{"formula": "fluorite-type Sn2Pt", "case": "substitutional Y on the Pt site (YPt), 1 in 8", "xc": "PBEsol", "energy of substitution [eV]": 2.00}
{"formula": "orthorhombic Al6Ni3Cu", "sg": "No. 38", "xc": "MACE-MPA-0 (machine-learned potential)", "remark": "doubtful: the cell and its end members may not have kept one structure", "energy of mixing ΔE_mix (reference states: Ni2Al3 and Cu2Al3, both in space group I4/mmm) [meV/atom]": 13.04}
{"formula": "monoclinic AlB2P2As", "sg": "No. 5", "xc": "HSE12s+SOC", "calculated bandgap [eV]": 1.26}
{"formula": "tetragonal ZrYN2", "sg": "No. 123", "case": "(110) surface, 9.4 Å film", "xc": "WC", "N(E) within ~0.2 eV of E_F [states/eV per atom]": 0.175}
{"formula": "HoCuAs2", "sg": "P4/nmm", "case": "(100) surface, 3.9 Å film", "xc": "PBEsol", "net spin moment [μ_B/atom]": 0.89}
{"formula": "orthorhombic perovskite scandium chromite", "case": "(001) surface, 7.5 Å film", "xc": "HSE06", "remark": "not the ground state", "calculated bandgap [eV]": 3.23}
{"formula": "Mg4Y3Cu2", "sg": "C2/m", "case": "(001) surface, 7.6 Å film", "xc": "LDA", "remark": "doubtful", "N(E) within ~0.2 eV of E_F [states/eV per atom]": 0.863}
{"formula": "NiAlP", "sg": "F-43m", "xc": "HSE06", "remark": "doubtful: it includes the strain energy of another functional's geometry", "formation energy per atom [eV atom⁻¹]": -0.62}
{"formula": "monoclinic Mg3Se2Te", "sg": "No. 9", "case": "substitutional Sb on the Se site (SbSe) (site 1 of 2), 1 in 16", "xc": "SOGGA11-X", "remark": "doubtful", "calculated largest eigenvalue gap in the neighborhood of the Fermi level [eV]": 2.596}
{"formula": "MgNiSi", "sg": "P4/nmm", "xc": "LDA", "remark": "doubtful: it includes the strain energy of another functional's geometry", "formation energy per atom [eV atom⁻¹]": -0.45}
{"formula": "post-perovskite calcium tin oxide", "xc": "r2SCAN", "formation energy per atom [eV atom⁻¹]": -2.47}
{"formula": "SnGe3Se3Te", "sg": "R3m", "case": "(11-20) surface, 8.1 Å film", "xc": "HSE06", "mean nearest-neighbour distance [Å]": 2.626, "film thickness t from the outermost nuclear positions [Å]": 6.378, "minimum atomic pair distance r_min [Å]": 2.497}